Q: What does PET-OMat-S (machine-learned potential) give for Li2Mg2SbBi (P4mm)?
A: The bulk modulus is 24 GPa.

Task: estimate the DFT-PBEsol result for NaHg2GaS4 (I-42m).
Answer: volume per atom 24 Å3/atom

Task: estimate the DFT-r2SCAN result for SnPb2SSe2 (P-3m1).
Answer: formation energy -0.6 eV per atom

Q: What does MS2 give for NbMn (Pm-3m, No. 221)?
A: The calculated E_gap is 0.0 eV.

Task: estimate the DFT-r2SCAN result for Cd3Ca2SrSe6 (C2, No. 5).
Answer: average ε∞ 6.799 and mean long-wavelength refractive index 2.607

Q: What does DFT (LDA) give for ZrCl4 (I-42m) (remark: without LO-TO splitting)?
A: The highest phonon wavenumber at q = 0 (without LO–TO splitting) is 418 cm^-1.

Q: What does SevenNet-l3i5 (machine-learned potential) give for FeIr7 (Fm-3m) (at 15 GPa) (remark: not the ground state)?
A: The softest optical mode frequency at q = 0 (negative if unstable) is 65.65 cm^-1.

Q: What does LAK give for Ti6Zr3CN2 (C2/m, No. 12)?
A: The N(E) within ~0.4 eV of EF is 0.609 states/eV per atom.

Task: estimate the DFT-r2SCAN result for Nb2ZrHfSi2 (I4mm, No. 107).
Answer: softest optical mode frequency at q = 0 (negative if unstable) 116.2 cm^-1

Task: estimate the DFT-HSE06 result for In3GaAs3Sb (Pmm2) (on the lattice of In3GaP3Sb).
Answer: calculated E_gap 0.5 eV

Q: What does DFT-HSE06 give for W5Mo2 (R-3m, No. 166) (remark: without LO-TO splitting)?
A: The highest phonon wavenumber at q = 0 (without LO–TO splitting) is 250 cm^-1.

Q: What does DFT-HSE06 give for AlMnW (I4mm, No. 107)?
A: The Debye temperature (elastic) is 474.6 K.